Simulation summary

formula	functional	remark	result
iridium(110)/SrSn(010) interface, coincidence cell 2	r2SCAN+rVV10	-	separation work 2.63 J/m²; minimum distance across the interface d_min 2.71 Å; contact potential V_c 2.97 eV
PdBi2/1L gallium(II) sulfide junction	r2SCAN+rVV10 with HSE06 band edges	this method failed a lab check: a barrier's change between two contacts, against spectra	electron Schottky barrier 0.361 eV; hole Schottky barrier 2.91 eV
Fm-3m HfN(100) on I41/amd YVO4(110)	r2SCAN+rVV10	-	minimum distance across the interface d_min 2.05 Å; interfacial dipole energy -2.48 eV
technetium(10-11)/digallium pentatelluride (101) interface	r2SCAN+rVV10	-	minimum distance across the interface d_min 2.55 Å; interfacial dipole energy -0.132 eV
Ti3InN(110) contact to hexagonal molybdenum disulfide (0001)	r2SCAN+rVV10 with HSE06 band edges	this method failed a lab check: a barrier's change between two metals on one substrate	electron Schottky barrier 0.706 eV; hole Schottky barrier 0.740 eV
tantalum dioxide (100) contact to calcium monophosphide (10-10)	r2SCAN+rVV10 with HSE06 band edges	this method failed a lab check: a barrier's change between two metals on one substrate	electron Schottky barrier 0.103 eV; hole Schottky barrier 0.924 eV
titanium monosilicide on a SiGe(001) substrate	DFT-r2SCAN	-	interface energy E_int 1.55 J/m²
Fm-3m PtSn2(110) on I-42m Cu2CdGeTe4(001)	r2SCAN+rVV10	this method failed a lab check: work of separation	separation work 0.691 J/m²
PtSSe/hafnium nitride bromide bilayer	r2SCAN+rVV10 with HSE06 band edges	-	conduction-band edge of PtSSe above that of HfNBr 0.160 eV
ruthenium aluminide (110)/1L bismuth telluride junction	r2SCAN+rVV10	the sheet didn't stay whole	unrelaxed W_sep 2.08 J/m²; interfacial spacing 2.36 Å; contact work function 4.78 eV; vacuum level (VL) shift due to the added sheet -0.0466 eV
BaAgSb(10-10)/strontium sulfide (100) interface	r2SCAN+rVV10	-	separation work 0.502 J/m²; minimum distance across the interface d_min 2.52 Å; interfacial dipole energy 0.611 eV
copper indium sulfide (110) covered by sodium peroxide (10-10)	r2SCAN+rVV10 with HSE06 band edges	-	valence-band edge of NaO above that of CuInS2 -1.10 eV; conduction-band edge of NaO above that of CuInS2 1.69 eV
Fm-3m Ag(110) on P-62m SrP(10-10)	r2SCAN+rVV10 with HSE06 band edges	this method failed a lab check: a barrier's change between two metals on one substrate	electron Schottky barrier 0.740 eV; hole Schottky barrier 0.396 eV
YCuS2(100)/monoclinic gallium oxide (100) interface	r2SCAN+rVV10	-	separation work 0.420 J/m²; minimum distance across the interface d_min 2.36 Å; interfacial dipole energy 0.830 eV
zinc aluminate (111) covered by ScAl3C3(0001)	r2SCAN+rVV10 with HSE06 band edges	-	valence-band edge of ScAl3C3 above that of ZnAl2O4 4.91 eV; conduction-band edge of ScAl3C3 above that of ZnAl2O4 -0.397 eV
Bi2Te3 on In2Se3-tet	r2SCAN+rVV10 with HSE06 band edges	this method failed a lab check: barrier for holes	valence-band edge of In2Se3-tet above that of Bi2Te3 0.144 eV